DFT results

## Cu3Ta (P4/mmm, tetragonal)
LDA (VWN) results
density of states N(E) averaged over approximately EF ± 0.4 eV: 1.358 states/eV per atom

## AlSrO3 (Pm-3m, cubic)
r2SCAN meta-GGA results
density of states N(E) averaged over approximately EF ± 0.4 eV: 0.722 states/eV per atom
highest Gamma-point phonon wavenumber of the calculated cell: 715.6 cm^-1